When Sn3S2Se2Te2 in P3m1, no. 156 is calculated with rVV10, the N(E) within ~0.2 eV of EF is 0.360 states/eV per atom.